Calculated properties

Formula; Symmetry; Functional; Remark; Highest-frequency Γ mode without LO–TO splitting [cm^-1]
Pt2AgIn; P4/mmm; PET-OMat-S (machine-learned potential); without LO-TO splitting; 173